{"formula": "(100) face of bare copper", "case": "ordered monolayer of the thiol C6H5F9S (R-SH → RS* + ½ H2, R = 1H,1H,2H,2H-perfluorohexyl), 2.25 molecules per nm², 1 per cell", "xc": "r2SCAN+rVV10 on rev-vdW-DF2 geometries", "remark": "not checked against measurements", "surface work function prior to functionalisation [eV]": 4.65}
{"formula": "bare Al(111)", "case": "ordered monolayer of the thiol C12H23F3S (R-SH → RS* + ½ H2, R = 12,12,12-trifluorododecyl), 4.15 molecules per nm², 2 per cell", "xc": "optB88-vdW on rev-vdW-DF2 geometries", "remark": "not checked against measurements; noisy by about 0.05 eV", "surface work function prior to functionalisation [eV]": 4.21}
{"formula": "(110) face of bare tantalum", "case": "ordered monolayer of the thiol C12H23F3S (R-SH → RS* + ½ H2, R = 12,12,12-trifluorododecyl), 3.72 molecules per nm², 2 per cell", "xc": "optB88-vdW on rev-vdW-DF2 geometries", "remark": "not checked against measurements; noisy by about 0.05 eV", "surface work function prior to functionalisation [eV]": 4.99}
{"formula": "(111) face of bare nickel", "case": "ordered monolayer of the thiol C12H26S (R-SH → RS* + ½ H2, R = dodecyl), 5.5 molecules per nm², 2 per cell", "xc": "rev-vdW-DF2", "remark": "not checked against measurements", "surface work function prior to functionalisation [eV]": 5.37}
{"formula": "clean (100) facet of TiN", "case": "ordered monolayer of the sulfonic acid C4H10O3S (R-SO3H → RSO3* + ½ H2, R = butyl), 3.2 molecules per nm², 2 per cell", "xc": "optB88-vdW on rev-vdW-DF2 geometries", "remark": "not checked against measurements; noisy by about 0.05 eV", "surface work function prior to functionalisation [eV]": 3.19}
{"formula": "clean (110) facet of RuO2", "case": "ordered monolayer of the phosphonic acid C6H7O3P (R-PO(OH)2 → RPO3H* + H*, R = phenyl, H* on a surface anion), 3.4 molecules per nm², 2 per cell", "xc": "optB88-vdW on rev-vdW-DF2 geometries", "remark": "not checked against measurements; r2SCAN+rVV10's magnetism here may be an artefact; noisy by about 0.05 eV", "surface work function prior to functionalisation [eV]": 5.76}
{"formula": "theta-TaN(0001) terminated by Ta", "case": "ordered monolayer of the carboxylic acid C9H18O2 (R-COOH → RCOO* + ½ H2, R = octyl), 4.48 molecules per nm², 1 per cell", "xc": "BEEF-vdW on rev-vdW-DF2 geometries", "remark": "not checked against measurements", "surface work function prior to functionalisation [eV]": 5.26}
{"formula": "bare Ir(111)", "case": "ordered monolayer of the phosphonic acid C6H7O3P (R-PO(OH)2 → RPO3H* + ½ H2, R = phenyl), 3.93 molecules per nm², 2 per cell", "xc": "BEEF-vdW on rev-vdW-DF2 geometries", "remark": "not checked against measurements", "surface work function prior to functionalisation [eV]": 5.73}